[r2SCAN] La₄IrPd₂ (space group No. 12) (remark: metallic, and in good metals electrons carry most of the heat): bulk modulus divided by modulus of rigidity = 4.15, longitudinal elastic wave velocity (v_l) = 3.01 km s⁻¹, shear sound velocity = 1.29 km s⁻¹, Debye-averaged speed of sound = 1.45 km s⁻¹, T_Debye = 141 K, κ_L,min = 0.33 W/m·K
[GW (G0W0 from r2SCAN)] ScGa(BO₃)₂ (space group No. 148): theoretical direct gap E_g^dir = 8.02 eV, renormalisation factor Z at the valence-band maximum = 0.79, quasiparticle residue at the bottom of the conduction band = 0.80, theoretical SOC-corrected band gap = 7.82 eV, theoretical smallest direct gap including spin–orbit coupling (SOC) = 8.02 eV
[r2SCAN] Sr₄PtO₆ (space group No. 167): bulk modulus = 105 GPa
[HSE06] B1 GaN: theoretical band gap = 1.90 eV [measured: GaN (P63mc): band gap = 3.39 eV (bulk)]
[r2SCAN] V₂Rh₅Ir (space group No. 38): average Bader charge of V = 1.30 e, average Bader charge of Rh = -0.39 e, average Bader charge of Ir = -0.68 e
[HSE06] Rb₂AlH₅ (space group No. 123): theoretical direct gap E_g^dir = 3.69 eV, theoretical SOC-corrected band gap = 3.24 eV
[r2SCAN] double perovskite Ca₃ReO₆: rate of change of the band gap with pressure = 1.9 meV/GPa, theoretical dE_g/d ln V = -0.25 eV, d ln μ/d ln V of the magnetic moment μ = 0.96, B = 128 GPa
[r2SCAN] Al (space group No. 225): bulk modulus = 94 GPa [measured: bulk modulus = 75 GPa (pure, soft)]